First-principles data

When a Ga atom (bonded to 5 O; 2.47 Å from the defect) at interstitial H (charge -1; as a hydroxyl; nearest metals Ga at 2.5 Å, In at 2.7 Å, Ga at 2.7 Å, Ga at 2.9 Å and Ga at 2.9 Å) in amorphous InGaO_x (In/Ga = 1/5) is calculated with r²SCAN (remark: not checked against measurements; a learned potential made the glass; metals trap two of the electrons, and in HSE06 such forms are almost never as stable as charge +1; without the cell's charged background, about 0.2 eV higher per unit of positive charge; with the core hole its sign may differ), the initial-state Ga 1s core-level shift (CLS) from the mean Ga binding energy in the defect-free film is -0.22 eV and the initial-state contribution to the Ga 1s binding energy shift, referenced to the same atom with no defect present is 0.05 eV. When a Ga atom (bonded to 4 O; 3.23 Å from the defect) at an O vacancy (charge 0; the missing O was bonded to 2 Ga and 1 Zn; nearest metals Zn at 1.6 Å, Ga at 1.7 Å, Ga at 2.4 Å, Ga at 3.1 Å and Ga at 3.2 Å) in amorphous GaZnO_x (Ga/Zn = 2/1) is calculated with r²SCAN (remark: not checked against measurements; a learned potential made the glass; with the core hole its sign may differ), the initial-state Ga 1s core-level shift (CLS) from the mean Ga binding energy in the defect-free film is 0.06 eV and the initial-state contribution to the Ga 1s binding energy shift, referenced to the same atom with no defect present is 0.15 eV. We ran r²SCAN on a Ga atom (neighbours O at 1.90, 1.98, 2.04 and 2.04 Å; H at 1.57 Å; nearest metal Ga at 3.12 Å; 1.57 Å from the defect) at an O vacancy holding two H (charge 0; as two H on metals; the missing O was bonded to 1 In and 2 Ga; nearest metals Ga at 2.0 Å, Ga at 2.2 Å, In at 2.3 Å, Ga at 2.8 Å and Ga at 3.5 Å) in amorphous In-Ga oxide (In:Ga = 1:2) (remark: not checked against measurements; a learned potential made the glass; with the core hole its sign may differ) and found that its initial-state Ga 1s core-level shift (CLS) from the mean Ga binding energy in the defect-free film is -0.49 eV and its initial-state contribution to the Ga 1s binding energy shift, referenced to the same atom with no defect present is -0.35 eV. We ran r²SCAN on a Ga atom (bonded to 4 O; 2.95 Å from the defect) at interstitial H (charge -1; as H on metal; nearest metals Ga at 1.6 Å, Ga at 1.7 Å, Ga at 2.8 Å, Ga at 3.0 Å and Ga at 3.1 Å) in amorphous GaZnO_x (Ga/Zn = 5/1) (remark: not checked against measurements; a learned potential made the glass; usually not the lowest form at this charge; without the cell's charged background, about 0.2 eV higher per unit of positive charge; with the core hole its sign may differ) and found that its initial-state Ga 1s core-level shift (CLS) from the mean Ga binding energy in the defect-free film is 0.09 eV and its initial-state contribution to the Ga 1s binding energy shift, referenced to the same atom with no defect present is 0.03 eV. We ran r²SCAN on a Ga atom (neighbours O at 1.85, 1.87 and 1.87 Å; H at 1.58 Å; nearest metal Ga at 2.88 Å; 1.58 Å from the defect) at interstitial H (charge -1; as H on metal; nearest metals Ga at 1.6 Å, In at 2.3 Å, In at 2.9 Å, In at 3.5 Å and In at 3.6 Å) in amorphous InGaO_x (In/Ga = 2/1) (remark: not checked against measurements; a learned potential made the glass; usually not the lowest form at this charge; includes a lasting rearrangement of the glass; without the cell's charged background, about 0.2 eV higher per unit of positive charge; with the core hole its sign may differ) and found that its initial-state Ga 1s core-level shift (CLS) from the mean Ga binding energy in the defect-free film is -0.07 eV and its initial-state contribution to the Ga 1s binding energy shift, referenced to the same atom with no defect present is -0.10 eV. We ran r²SCAN on a Ga atom (bonded to 4 O; to 5 O without the defect; 2.95 Å from the defect) at interstitial H (charge +1; as a hydroxyl; nearest metals Ga at 2.4 Å, Ga at 2.5 Å, Ga at 2.5 Å, Ga at 2.6 Å and Ga at 3.0 Å) in amorphous Ga2O3 (remark: not checked against measurements; a learned potential made the glass; without the cell's charged background, about 0.2 eV higher per unit of positive charge; with the core hole its sign may differ) and found that its initial-state Ga 1s core-level shift (CLS) from the mean Ga binding energy in the defect-free film is 0.12 eV and its initial-state contribution to the Ga 1s binding energy shift, referenced to the same atom with no defect present is 0.23 eV. When a Ga atom (neighbours O at 1.84, 1.87 and 1.87 Å; H at 1.67 Å; nearest metal Ga at 2.98 Å; 1.67 Å from the defect) at an O vacancy holding one H (charge +1; as H on metal; the missing O was bonded to 3 Ga; nearest metals Ga at 1.7 Å, Ga at 2.0 Å, Ga at 2.3 Å, Ga at 3.3 Å and In at 3.5 Å) in amorphous InGaO_x (In/Ga = 1/1) is calculated with r²SCAN (remark: not checked against measurements; a learned potential made the glass; without the cell's charged background, about 0.2 eV higher per unit of positive charge; with the core hole its sign may differ), the initial-state Ga 1s core-level shift (CLS) from the mean Ga binding energy in the defect-free film is 0.37 eV and the initial-state contribution to the Ga 1s binding energy shift, referenced to the same atom with no defect present is 0.30 eV. When a Ga atom (neighbours O at 1.84, 1.85 and 1.86 Å; H at 1.62 Å; nearest metal Zn at 3.00 Å; 1.62 Å from the defect) at an O vacancy holding two H (charge +2; as one H on metal and a hydroxyl; the missing O was bonded to 2 Ga and 1 Zn; nearest metals Ga at 1.7 Å, Zn at 2.1 Å, Ga at 2.9 Å, Ga at 3.1 Å and Zn at 3.3 Å) in amorphous In-Ga-Zn oxide (In:Ga:Zn = 1:2:1) is calculated with r²SCAN (remark: not checked against measurements; a learned potential made the glass; includes a lasting rearrangement of the glass; without the cell's charged background, about 0.2 eV higher per unit of positive charge; with the core hole its sign may differ), the initial-state Ga 1s core-level shift (CLS) from the mean Ga binding energy in the defect-free film is 0.19 eV and the initial-state contribution to the Ga 1s binding energy shift, referenced to the same atom with no defect present is 0.30 eV.